Calculated properties

HSE06 run on InSbNAs (R3m), on the lattice of InGaNAs finished: calculated band gap = 0.00 eV
HSE06 run on SrInGaSe4 (I222) finished: calculated band gap = 2.95 eV
r²SCAN+rVV10 run on Y₂Co₃Al (R3̄m, no. 166) finished: calculated band gap = 0.00 eV
r²SCAN+rVV10 run on Ba₂V₃O₉ (P2₁, no. 4) finished: calculated band gap = 0.83 eV
QSGW run on MgY₂GeO₆ (R3̄, no. 148) finished: calculated band gap = 8.28 eV
DD-r²SCANH run on CsScTe₂ (P6₃/mmc, no. 194) finished: calculated band gap = 1.85 eV
GW (G0W0 from r²SCAN) run on LiBiSSe (R3m, no. 160) finished: calculated band gap = 1.94 eV
HSE06 run on Ba₄N₂FCl (R3̄m, no. 166) finished: calculated band gap = 1.95 eV
HSE06 run on MgHgSi₂Sb₄ (I4̄, no. 82) finished: calculated band gap = 0.77 eV
HSE06 run on SrPtCuZn (R3m), +2.4% uniaxial strain along [1-100] finished: calculated band gap = 0.00 eV
HSE06 run on MnCo₃Ga₄ (P4/mmm, no. 123), +1% uniaxial strain parallel to [001] finished: calculated band gap = 0.00 eV
HSEsol run on BaMg₂O₃ (Immm, no. 71), ε_biax = -0.75% in the (010) plane finished: calculated band gap = 4.61 eV
DD-r²SCANH run on MgSiO3 post-perovskite (Cmcm) finished: calculated band gap = 9.08 eV; vs expt.: MgSiO3 (enstatite, Pbca): band gap = 8.8 eV (300 K, normal-incidence specular reflectance)
LDA run on zinc silicon nitride (P3m1, no. 156), at 9 GPa finished: calculated band gap = 1.11 eV
HSE12s run on W₃Ta (Pm3̄n, no. 223) finished: calculated band gap = 0.00 eV
HISS+SOC run on ordered WSi₀.₇₅Ge₁.₂₅ (Imm2, no. 44), at 10 GPa finished: calculated band gap = 0.00 eV
LDA run on ordered Mg₀.₇₅Hg₀.₂₅S (P4̄3m, no. 215), at 1 GPa finished: calculated band gap = 1.81 eV
SG4 run on Cs2RbMg3H9 (R-3m) finished: calculated band gap = 2.64 eV
r2SCAN run on LaIrAsO (P4/nmm, no. 129) finished: calculated band gap = 0.00 eV
r2SCAN run on Ta4V3 (P6/mmm) finished: calculated band gap = 0.00 eV
HSE06 run on TaW₂MoCo₂ (Fmm2, no. 42), keeping the TaNb₂MoCo₂ lattice finished: calculated band gap = 0.00 eV
HSE06 run on Pb2AlTaO6 (Fm-3m) finished: calculated band gap = 3.76 eV
LDA run on NaInS₂ (P3̄m1, no. 164) finished: calculated band gap = 1.70 eV; vs expt.: NaInS2 (R-3m): band gap = 2.3 eV
HSE06 run on Ba₂SrCa₇Zn₂ (I4mm, no. 107), keeping the Ba₂SrCa₇Mg₂ lattice finished: calculated band gap = 0.00 eV